Calculated properties

According to DFT-r2SCAN, CrB-type HfAl (space group Cmcm) has a superconducting temperature at other mu star (0.10) of 0.88 K and a superconducting temperature at other mu star (0.16) of 0.17 K.

At the r2SCAN and r2SCAN+rVV10 level, CdHoCsTe3 (space group Cmcm) shows a highest polar longitudinal frequency of 175 cm-1.

According to DFT-r2SCAN, lambda-neodymium orthoborate has an electron Frohlich coupling of 4.57, an electron polaron binding of 279 meV, a hole Frohlich coupling of 4.26, a hole polaron binding of 252 meV and a mean longitudinal polar phonon of 57 meV.

According to DFT-r2SCAN, SnCaSr (space group Pnma) has an isochoric specific heat at 298 K of 0.295 J/(g K).

According to HSE06+SOC, electron carriers in PdBiSbO6 (space group P-31c) has a Seebeck coefficient at 900 K (doping 1e+18 per cm³) of -768 μV/K, a Seebeck coefficient at 900 K (doping 1e+19 per cm³) of -570 μV/K, a Seebeck coefficient at 900 K (doping 1e+20 per cm³) of -371 μV/K and a Seebeck coefficient at 900 K (doping 1e+21 per cm³) of -169 μV/K.

According to DFT-r2SCAN, MnCa2As2 (space group Ibam) (remark: without LO-TO splitting) has a highest zone-center phonon frequency of 251 cm-1.

According to DFT-r2SCAN, Zr3O (space group P6322) (at 300 K) (remark: metallic, and in good metals electrons carry most of the heat; the lattice part leaves out scattering by electrons, so may be too high) has an electronic thermal conductivity by Wiedemann Franz at 300 K of 6.6 W/(m K), a lattice thermal conductivity within one 100 nm grain (a) of 6.5 W/(m K), a lattice thermal conductivity within one 100 nm grain (b) of 6.5 W/(m K) and a lattice thermal conductivity within one 100 nm grain (c) of 10 W/(m K).

At the DFT-r2SCAN level, TlHP2O7 (space group P2_1/c) shows a mean phonon frequency (Tl) of 109 cm-1, a mean phonon frequency (H) of 1631 cm-1, a mean phonon frequency (P) of 629 cm-1 and a mean phonon frequency (O) of 502 cm-1.